First-principles data

[HISS] HZO in Pc, Fe_Hf, μ_tot(q = -1) = 5 μB, μ_tot(q = -2) = 4 μB (remark: such barriers missed their lab check, and real ones can be far lower): classical electron capture barrier at charge -1 from the configuration coordinate diagram = 0.77 eV, activation barrier for capture of an electron at charge -1, Marcus model = 0.71 eV
[r2SCAN] monoclinic hafnium oxide in P2₁/c, La_Hf–C_O, 3-fold Hf-coordinated O site, mean distance 2.08 Å, total magnetic moment 1 μB for q = +2 and 2 μB for q = +1, metastable configuration for q = +1 (remark: it has rearranged away from the named sites; one charge is never the lowest (negative U); a lower electronic state was found; from an extrapolated curve; such barriers missed their lab check, and real ones can be far lower): classical electron capture barrier at charge +2 from the configuration coordinate diagram = 0.05 eV